DFT results

According to r2SCAN+rVV10, NiTeS (#156) has an E_f of -0.3 eV atom⁻¹.

According to DFT-r2SCAN, the (0001) surface of AlNb4C3 MAX phase (top layer Nb, then C) has a work function φ of 4.5 eV.